compound; case; functional; remark; Voronoi atomic spin population ρ [electrons]; atomic s spin population ρs (PAW sphere) [electrons]; local p-channel spin population (PAW-sphere projection) [electrons]; Nd↑ − Nd↓ in the atom's PAW sphere [electrons]
baddeleyite-type hafnium oxide; iridium replacing hafnium, charge -2, spin 1/2, about C1 symmetry, nucleus: Ir with 4 O at 1.93 to 2.08 Å and 1 Hf at 2.85 Å, part of the defect and with the most spin; HSE06; this charge is never the stable one; 0.827; 0.072; 0.005; 0.788